hydroxylated (101) face of α-cristobalite SiO2 with 4.9 OH nm⁻² present as single silanols, gain peak (mostly the symmetric C-H stretch of CH3 bonded to N) in the infrared difference spectrum (after less before, reacting groups only, field normal to the surface, 20 cm-1 line width) of the step O-H* + HfCp(NMe2)3 → O-Hf(NMe2)3* + CpH, computational cell 1.6 nm² in area by r2SCAN+rVV10 (remark: not checked against measurements; the product may have lower forms) => ΔIIR gained per cell (equal-height single line) 69 km/mol
Si(001)-2×1 surface without adsorbates, gain peak (mostly the symmetric Ge-H stretch of GeH3 bonded to Ge) in the infrared difference spectrum (after less before, reacting groups only, field normal to the surface, 20 cm-1 line width) of the step GeH4(g) → GeH3* + H* (at neighbouring atoms of two dimers in one row (bare Ge and bare Ge)), computational cell 2.4 nm² in area by r2SCAN+rVV10 (remark: not checked against measurements; the product may have lower forms) => ΔIIR gained per cell (equal-height single line) 25 km/mol